Computed values

crystal	space group	functional	result
Th3PuO8	R-3m	r²SCAN shifted to the HSE06 gap	static refractive index n(0) 2.11; optical permittivity ε$_{opt}$ 4.45; refractive index at 589 nm 2.17; static electronic birefringence 0.051; birefringence value (Δn) at λ = 589 nm 0.073; direct absorption onset at α = 1 μm⁻¹ 2.98 eV
K$_2$SbCl$_5$	P2$_1$/c, no. 14	r²SCAN+rVV10 shifted to the HSE06 gap	static refractive index n(0) 1.86; optical permittivity ε$_{opt}$ 3.46; refractive index at 589 nm 1.92; static electronic birefringence 0.079; birefringence value (Δn) at λ = 589 nm 0.091; V-number 22
Pb$_3$As$_2$Te$_2$S$_4$	R-3m, no. 166	r²SCAN+rVV10 shifted to the HSE06 gap	static refractive index n(0) 4.55; optical permittivity ε$_{opt}$ 20.7; refractive index at 589 nm 5.91; static electronic birefringence 0.253; birefringence value (Δn) at λ = 589 nm 0.466; direct absorption onset at α = 1 μm⁻¹ 0.84 eV
NiMn$_2$Fe$_3$(PO$_4$)$_6$	P1, no. 1	r²SCAN+U shifted to the HSE06 gap	static refractive index n(0) 2.21; optical permittivity ε$_{opt}$ 4.91; refractive index at 589 nm 2.10; static electronic birefringence 0.520; birefringence value (Δn) at λ = 589 nm 0.856; direct absorption onset at α = 1 μm⁻¹ 1.42 eV